DFT results

[CAM-B3LYP] aluminum titanium niobium oxide (AlTiNbO6) in Cc: calculated widest gap near the Fermi level = 7.929 eV, calculated gap between filled and empty levels = 7.929 eV